DFT results

formula	space group	system	functional	remark	result
yttrium scandium gallium nitride Y2ScGaN4	No. 160	in the Y2ScInN4 lattice	r2SCAN+rVV10	-	directionally averaged hole effective mass (harmonic mean) 0.688 m_0
tin silicide Sn3Si5	No. 215	-	GGA-PBEsol	-	directionally averaged hole effective mass (harmonic mean) 0.160 m_0; modulus of rigidity (Hill average) 41.82 GPa; Young's modulus (Voigt–Reuss–Hill average) 104.2 GPa; C11 108.7 GPa; C12 48.06 GPa
AlInC3N6	No. 161	-	DFT-LDA	-	directionally averaged hole effective mass (harmonic mean) 1.656 m_0
h-BN	P63/mmc	at 1.5 GPa	r²SCAN	doubtful	directionally averaged hole effective mass (harmonic mean) 0.965 m_0
Ge3Si3N8	C2	+2.4% uniaxial strain along [001], other dimensions held	GGA-PBE	doubtful	directionally averaged hole effective mass (harmonic mean) 1.362 m_0
GaAl3P2As2	No. 6	+2.4% axial strain along [001] at fixed cross-section	GGA-PBEsol	-	directionally averaged hole effective mass (harmonic mean) 0.244 m_0; strain energy per atom 5.364 meV atom⁻¹; uniaxial stress (tension positive) 3.339 GPa
Cs6OBr4	No. 167	-	GGA-PBEsol	doubtful	directionally averaged hole effective mass (harmonic mean) 6.878 m_0
hafnium zirconium oxide HfZr3O8	No. 121	+1% [001] uniaxial strain	GGA-PBE	doubtful	directionally averaged hole effective mass (harmonic mean) 1.305 m_0
GeSi2O6	No. 5	-1.5% [001] uniaxial strain	r²SCAN	doubtful	directionally averaged hole effective mass (harmonic mean) 3.382 m_0
Bi2GaTlO6	P-6m2	-	GGA-PBEsol	-	directionally averaged hole effective mass (harmonic mean) 1.432 m_0
CdIn2Se4	Fd-3m	on the lattice of CdIn2S4	DFT-LDA	-	directionally averaged hole effective mass (harmonic mean) 0.631 m_0
SnSi6C7	No. 160	-1.5% [11-20] uniaxial strain	GFN1-xTB (tight binding)	-	directionally averaged hole effective mass (harmonic mean) 1.343 m_0
AgNO2 (silver nitrite)	No. 44	+1.2% [100] uniaxial strain	r2SCAN+D4	-	directionally averaged hole effective mass (harmonic mean) 1.650 m_0; strain energy per atom -0.023 meV atom⁻¹; uniaxial stress (tension positive) 0.228 GPa
SnSiO4	No. 14	+2% [100] uniaxial strain	TPSS	-	directionally averaged hole effective mass (harmonic mean) 1.440 m_0; strain energy per atom 2.810 meV atom⁻¹; uniaxial stress (tension positive) 4.774 GPa
YAlN2	I41/amd	-	GGA-PBEsol	-	directionally averaged hole effective mass (harmonic mean) 0.433 m_0
HgZnS2	P63mc	-	GLLB-SC	-	directionally averaged hole effective mass (harmonic mean) 0.323 m_0
In2SeS	-	sheet	DFT-LDA	-	directionally averaged hole effective mass (harmonic mean) 4.581 m_0
AlB3N3P	No. 8	ε_biax = +1% in the (001) plane	GFN1-xTB (tight binding)	doubtful	directionally averaged hole effective mass (harmonic mean) 0.501 m_0
scandium indium aluminum nitride Sc2InAlN4	No. 65	+2% [100] uniaxial strain	LAK	-	directionally averaged hole effective mass (harmonic mean) 0.359 m_0; strain energy per atom 5.066 meV atom⁻¹; uniaxial stress (tension positive) 7.279 GPa
Sn3S5Se	P3m1	+1% uniaxial strain along [11-20]	PBE+D3	-	directionally averaged hole effective mass (harmonic mean) 0.689 m_0
yttrium scandium indium nitride YSc4InN6	No. 8	-	r²SCAN	-	directionally averaged hole effective mass (harmonic mean) 0.431 m_0
moschelite (mercurous iodide)	-	+1.5% axial strain along [100] at fixed cross-section	r2SCAN+D3(BJ)	doubtful	directionally averaged hole effective mass (harmonic mean) 0.620 m_0
tungsten molybdenum telluride WMo3Te8	No. 44	-	rev-vdW-DF2	doubtful: two programs disagree under rev-vdW-DF2	directionally averaged hole effective mass (harmonic mean) 1.526 m_0
scandium gallium aluminum oxide Sc2GaAlO6	No. 8	-1% [100] uniaxial strain	GGA-PBEsol	doubtful	directionally averaged hole effective mass (harmonic mean) 3.550 m_0